1T-TiTe2 (space group P-3m1, no. 164) | AM05 | unit cell dimension a: 3.690 Å | lattice constant c: 6.549 Å; vs experimental value: a = 3.757 Å (CdI2 type)
HgF (space group I4/mmm, no. 139) | r2SCAN | unit cell dimension a: 3.660 Å | lattice constant c: 11.027 Å; vs experimental value: a = 3.673, c = 10.884 Å